Ni1 Rh1 Ru1 Ti1 (space group Pmmm) by r²SCAN → volume 13 A^3/atom
AgRhS2 (space group P21/m) by r²SCAN → stiffness coefficient c11 139 GPa, stiffness coefficient c12 56.5 GPa, stiffness coefficient c13 71.7 GPa, stiffness coefficient c22 139 GPa, stiffness coefficient c23 70.6 GPa, stiffness coefficient c33 249 GPa